First-principles data

| Crystal | Space group | Case | Method | Remark | Result |
|---|---|---|---|---|---|
| cubic DyPtSb | F-43m | - | WC | - | density of states within about 0.2 eV of the Fermi level 2.628 states/eV per atom; mean Fermi velocity 0.296 10⁵ m/s; spin polarisation near the Fermi level -95.99 %; largest spin moment on one atom 5.058 μB |
| cubic La4Ge3 | I-43d | neutral H_i, periodic cell with 28 atoms | LDA | doubtful | density of states within about 0.4 eV of the Fermi level 0.629 states/eV per atom |
| orthorhombic TaPt | Pmma | - | r²SCAN | - | density of states within about 0.4 eV of the Fermi level 0.721 states/eV per atom |
| Ti3VC3 | Cmcm | - | GGA-PBEsol | - | lowest optical phonon at the zone centre (negative if imaginary) 186.5 cm⁻¹ |